Simulation summary

Compound & Symmetry & Theory & ΔH$_{f}$ [eV atom⁻¹] \\
\hline
H3 K1 Yb1 & Pnma & GGA-PBE & -0.3 \\